| formula | system | functional | remark | transition level below conduction band (+1/-1) [eV] |
|---|---|---|---|---|
| single F-for-O substitution in an amorphous InGaZnO4 model obtained by cooling at 3 K ps⁻¹ | O site coordinated by one Ga (1.90 Å), two Zn (1.92, 2.01 Å) and one In (2.30 Å) in the pristine host | HISS | a learned potential made the glass; not checked against measurements; one site in one model; a lower form of another sort isn't counted | -0.92 |
| one N atom replacing one O atom in amorphous In-Ga oxide (In:Ga atomic ratio 1:5) | in place of an O atom that had two Ga neighbors at 1.85 and 1.86 Å and one In neighbor at 2.18 Å | HSE06 (relaxed in HSE06) | a learned potential made the glass; not checked against measurements, and a related check on crystals missed; the RPA puts such levels lower in energy; one site in one model | 0.65 |